First-principles data

Calculations on BiVSe4 (P3m1, trigonal) with PBE+D3(BJ) yield an E_form of -0.28 eV atom⁻¹.
Calculations on MnFePd6 (Fm-3m) with PBEsol (remark: doubtful: it includes the strain energy of another functional's geometry) yield an E_form of -0.12 eV atom⁻¹.
Calculations on Pt4NiAl5 (P3m1, trigonal) with PBE yield an E_form of -0.71 eV atom⁻¹.
With PET-MAD-S 1.6 (machine-learned potential), we obtain for ZrPtGe (F-43m, cubic) an E_form of -1.10 eV atom⁻¹.
With PBE, we obtain for ScInO3 (P63/mmc, hexagonal) an E_form of -2.48 eV atom⁻¹.
With r2SCAN, we obtain for Ta3SbS10 (P4mm) (remark: doubtful: it includes the strain energy of another functional's geometry) an E_form of -0.38 eV atom⁻¹.
With LDA, we obtain for LuSi2TaO8 (I-4m2) an E_form of -3.38 eV atom⁻¹.
Calculations on HfMoSTe3 (P3m1) with rev-vdW-DF2 yield an E_form of -0.67 eV atom⁻¹.